Calculated properties

| compound | symmetry | case | functional | remark | result | experiment |
|---|---|---|---|---|---|---|
| CHf₃N₅Zr₃ | Cm | +1% uniaxial deformation along [100] | GGA-PBE | - | near-Fermi-level density of states (DOS, window half-width ≈ 0.4 eV) 0.263 states/eV per atom; E_strained − E_unstrained 1.363 meV/atom; σ_uniaxial (tensile > 0) 3.618 GPa | - |
| NbO₈TaV₂ | Imm2 | spin-paired calculation | GGA-PBE | - | near-Fermi-level density of states (DOS, window half-width ≈ 0.4 eV) 0.552 states/eV per atom | - |
| MoS₂Se₂Ta | P3m1 | at the lattice parameters of MoReS₂Se₂ | PBE+D3(BJ) | - | near-Fermi-level density of states (DOS, window half-width ≈ 0.4 eV) 0.348 states/eV per atom | - |
| TiTaNbAl9 | Fmm2 | +1.5% shear strain between [001] and [010] | WC | - | near-Fermi-level density of states (DOS, window half-width ≈ 0.4 eV) 0.269 states/eV per atom | - |
| V3O4 | Fd-3m | +2.4% biaxial strain in the (001) plane, other dimensions held | MS2 | - | near-Fermi-level density of states (DOS, window half-width ≈ 0.4 eV) 0.329 states/eV per atom; spin polarisation of the electronic states near the Fermi level 99.18 %; max. atomic spin moment ms 2.223 μB; E_strained − E_unstrained 1.223 meV/atom; mean in-plane stress σ∥ (positive = tensile) 7.887 GPa | - |
| GePt₅RuSi₅ | Pm | - | GGA-PBEsol | - | near-Fermi-level density of states (DOS, window half-width ≈ 0.4 eV) 0.258 states/eV per atom | - |
| SiSn | R3m | - | revTPSS | - | near-Fermi-level density of states (DOS, window half-width ≈ 0.4 eV) 0.153 states/eV per atom | - |
| CoPtNi2Si4 | Pm | +2% biaxial strain in the (010) plane | GGA-PBEsol | - | near-Fermi-level density of states (DOS, window half-width ≈ 0.4 eV) 0.308 states/eV per atom | - |
| Mo₃NbS₅Se₃ | P3m1 | - | r²SCAN+D3(BJ) | - | near-Fermi-level density of states (DOS, window half-width ≈ 0.4 eV) 0.229 states/eV per atom | - |
| AgZr₂ | Cmcm | - | GGA-PBE | - | near-Fermi-level density of states (DOS, window half-width ≈ 0.4 eV) 1.136 states/eV per atom; total energy with respect to the I4/mmm-ordered phase 129.2 meV/atom | - |
| N₆Nb₂V₃Zr | P3m1 | - | GGA-PBE | - | near-Fermi-level density of states (DOS, window half-width ≈ 0.4 eV) 0.406 states/eV per atom | - |
| GaIn₁₀Sn | C2 | -1.2% (001) biaxial strain | GGA-PBE | - | near-Fermi-level density of states (DOS, window half-width ≈ 0.4 eV) 0.466 states/eV per atom; mean in-plane stress σ∥ (positive = tensile) -0.615 GPa | - |
| Al₃RuTi₂ | I-4m2 | +2.4% (001) biaxial strain | r²SCAN | - | near-Fermi-level density of states (DOS, window half-width ≈ 0.4 eV) 0.505 states/eV per atom | - |
| V4GaSe8 | F-43m | on the lattice of V4GaS8 | GGA-PBEsol | - | near-Fermi-level density of states (DOS, window half-width ≈ 0.4 eV) 0.635 states/eV per atom | - |
| Co₂NiRuSi₈ | C2/m | - | GGA-PBEsol | doubtful: the average over energy may be far from the value at the Fermi level itself, and can even change the other way | near-Fermi-level density of states (DOS, window half-width ≈ 0.4 eV) 0.371 states/eV per atom | - |
| As₄Cl₄P₂Pb₃ | P3m1 | - | optB88-vdW | - | near-Fermi-level density of states (DOS, window half-width ≈ 0.4 eV) 0.253 states/eV per atom | - |
| B2 PdMn | Pm-3m | +3% biaxial strain in the (110) plane, other dimensions held | GGA-PBEsol | - | near-Fermi-level density of states (DOS, window half-width ≈ 0.4 eV) 0.591 states/eV per atom; max. atomic spin moment ms 3.881 μB; mean in-plane stress σ∥ (positive = tensile) 8.376 GPa | unstrained PdMn (P4/mmm): ordered moment = 4.4 μB (for Mn, neutron diffraction) |
| CuMo₉PtTi | P4mm | - | GGA-PBEsol | - | near-Fermi-level density of states (DOS, window half-width ≈ 0.4 eV) 0.837 states/eV per atom | - |
| Mo4Cr4CN7 | P3m1 | +2% biaxial strain in the (0001) plane | PW91 | doubtful | near-Fermi-level density of states (DOS, window half-width ≈ 0.4 eV) 0.607 states/eV per atom | - |
| WHf3O8 | Cmmm | - | GGA-PBEsol | doubtful | near-Fermi-level density of states (DOS, window half-width ≈ 0.4 eV) 0.516 states/eV per atom | - |
| Ge₃PbSi₂ | C222 | - | r²SCAN | - | near-Fermi-level density of states (DOS, window half-width ≈ 0.4 eV) 0.052 states/eV per atom | - |
| Nb₃O₈W | P2/m | +1% (001) biaxial strain | PW91 | - | near-Fermi-level density of states (DOS, window half-width ≈ 0.4 eV) 0.457 states/eV per atom | - |
| CCrHf | Pnma | at the lattice parameters of HfMoC | GGA-PBE | - | near-Fermi-level density of states (DOS, window half-width ≈ 0.4 eV) 0.765 states/eV per atom | - |
| Mo₂N₇W₅ | P-6m2 | - | MS2 | - | near-Fermi-level density of states (DOS, window half-width ≈ 0.4 eV) 0.528 states/eV per atom | - |